Calculated properties

compound & space group & experiment & method & result \\
\hline
K$_2$BiAuCl$_6$ & P1, #1 & - & r²SCAN+rVV10 & mean Bader basin volume V$_{Bader}$ of K 22.0 Å^3; mean Bader basin volume V$_{Bader}$ of Bi 20.6 Å^3; mean Bader basin volume V$_{Bader}$ of Au 30.5 Å^3; mean Bader basin volume V$_{Bader}$ of Cl 33.8 Å^3 \\
tetragonal calcium tungstate & - & shear modulus 37 GPa, Young's modulus 96 GPa, Poisson's ratio 0.31 (tetragonal, 293 K, Hill average of single-crystal elastic constants), density 6.1 g/cm³ (scheelite, synthetic), bulk modulus 78 GPa & r2SCAN & shear modulus G 38.3 GPa; E-modulus 99.9 GPa; Poisson's ratio ν 0.30; ρ$_{calc}$ 6.13 g cm⁻³; bulk modulus −V(∂P/∂V) 84.0 GPa; universal anisotropic index 0.58 \\
LiCuNpS3 & Cmcm & - & r2SCAN & formation enthalpy -1.40 eV per atom \\
Sr$_8$AuGa$_2$ & Cm, #8 & - & r2SCAN & average partial charge on strontium by Bader partitioning 0.98 e; average partial charge on gold by Bader partitioning -2.45 e; average partial charge on gallium by Bader partitioning -2.68 e \\